With HSE06+D3(BJ), we obtain for VSn2Se6 (space group C2/m) (+3% uniaxial strain along [010]) a computed band gap of 0.0 eV.

With HSE06 hybrid DFT, we obtain for Pt3In (space group I4/mmm) a computed band gap of 0.0 eV. Experimentally, Pt3In (Cu3Au type, Pm-3m) has a band gap of 0 eV (a metal, no gap).

Calculations on Ag$_{4}$Ge$_{2}$S$_{4}$TeSe (space group Cm) (+2% (001) biaxial strain, out-of-plane dimension fixed) with DFT (PBEsol) (remark: doubtful: the gap is so narrow that the bands may be inverted) yield an electron band mass of 0.06 m_e.

Calculations on RbInBiH (space group P3m1) with r2SCAN meta-GGA (remark: doubtful: the gap is so narrow that the bands may be inverted) yield a hole conductivity effective mass (directional harmonic mean) of 0.058 m_e.